First-principles data

BiSnAg₂CaLi (P4̄m2) / r²SCAN / G: 18 GPa / Young's modulus E: 47 GPa
Pa3Ir3Sb4 (I-43d) / r²SCAN / G: 66 GPa / Young's modulus E: 173 GPa
CrZnKO₄F (P1̄) / r²SCAN / G: 27 GPa / Young's modulus E: 65 GPa
C₁₆H₂₀B₂N₂ (P1̄) / r2SCAN+D4 / G: 5 GPa / Young's modulus E: 14 GPa
WNaO₂N (C2/c) / r2SCAN+rVV10 / G: 20 GPa / Young's modulus E: 52 GPa
Ga₂InNi₃ (P6̄m2) / r²SCAN / G: 64 GPa / Young's modulus E: 166 GPa
ordered Rb₀.₅K₀.₅Te (Pbam) / r2SCAN+rVV10 / G: 11 GPa / Young's modulus E: 26 GPa
baddeleyite-type titanium dioxide / r²SCAN / G: 99 GPa / Young's modulus E: 251 GPa; vs measured: TiO2 (phase not stated): Young's modulus = 280 GPa (typical, dense ceramic); TiO2 (rutile, P42/mnm): shear modulus = 115 GPa (isotropic average)
MoRe4N3 (P-6m2) / r²SCAN / G: 185 GPa / Young's modulus E: 482 GPa
perovskite CdVO3 (Pnma) / r2SCAN+U / G: 93 GPa / Young's modulus E: 242 GPa
Pt₄SrP₆ (C2/c) / r²SCAN / G: 79 GPa / Young's modulus E: 202 GPa
Sn5Sb6 (R-3m) / r²SCAN / G: 20 GPa / Young's modulus E: 53 GPa
AlBe₆CuLi (R3m) / r²SCAN / G: 115 GPa / Young's modulus E: 255 GPa
SnYNaTe₃ (C2/m) / r2SCAN+rVV10 / G: 24 GPa / Young's modulus E: 60 GPa
KAl3SnP4 (P3m1) / r2SCAN+rVV10 / G: 38 GPa / Young's modulus E: 95 GPa
RuRe₂B₆ (Cmcm) / r²SCAN / G: 268 GPa / Young's modulus E: 637 GPa